{"formula": "InGaZnO4 in the amorphous state", "case": "O atom (bonded to 1 Ga and 3 Zn at 1.93 to 2.13 Å), defect-free, quenched sample 4", "xc": "HSE06 on r²SCAN geometries", "remark": "such values missed their lab check; a learned potential made the glass", "oxygen-17 quadrupolar coupling C_Q [MHz]": -1.65}